First-principles data

We ran SCAN on HgPb2S3 (Immm) (remark: doubtful: it includes the strain energy of another functional's geometry) and found that its formation energy is -0.4 eV atom⁻¹.
When Bi2CoBa (Cmcm) is calculated with r2SCAN (remark: doubtful: it includes the strain energy of another functional's geometry), the formation energy is -0.4 eV atom⁻¹.
We ran rev-vdW-DF2 on BiS2 (C2/m) and found that its formation energy is -0.4 eV atom⁻¹.
When BiTaSe4 (C2/m) is calculated with r2SCAN+D3(BJ), the formation energy is -0.6 eV atom⁻¹.
When WNa4O5 (I4) is calculated with HSE06, the formation energy is -2.0 eV atom⁻¹.
When Bi2RuAlO6 (R-3m) is calculated with AM05 (remark: doubtful: it includes the strain energy of another functional's geometry), the formation energy is -1.5 eV atom⁻¹.
When Pd5ScSb (P4/mmm) is calculated with LAK (remark: doubtful: it includes the strain energy of another functional's geometry), the formation energy is -0.6 eV atom⁻¹.
When a sheet of WReSeS3 is calculated with r2SCAN, the formation energy is -0.6 eV atom⁻¹.
When cubic perovskite AlLaO3 is calculated with PBEsol, the formation energy is -3.4 eV atom⁻¹. Experiment gives La2Al2O6 (R-3c) a formation enthalpy of -3588 kJ/mol (298 K).
We ran AM05 on wolframite-type MoMnO4 (remark: not the ground state; doubtful: it includes the strain energy of another functional's geometry) and found that its formation energy is -1.8 eV atom⁻¹. Experiment gives MoMnO4 (C2/m) a formation enthalpy of -284.8 kcal/mol, or -2.058 eV/atom (298 K, solution calorimetry).
When TiHf2S6 (P-31m) is calculated with rev-vdW-DF2, the formation energy is -1.6 eV atom⁻¹.
When Ir2Mn (C2/m) is calculated with PBEsol (remark: not the ground state; doubtful), the formation energy is -0.1 eV atom⁻¹.
When Cs2RhF6 (P-3m1) is calculated with LDA (remark: doubtful: it includes the strain energy of another functional's geometry), the formation energy is -2.4 eV atom⁻¹.
When IrNi3SiGe (P-6m2) is calculated with PBEsol, the formation energy is -0.3 eV atom⁻¹.
We ran PET-OMat-S (machine-learned potential) on Al4RhCu (Cmmm) and found that its formation energy is -0.4 eV atom⁻¹.
When Pb2Fe2Ca2C (C2/m) is calculated with LDA (remark: doubtful: it includes the strain energy of another functional's geometry), the formation energy is -0.2 eV atom⁻¹.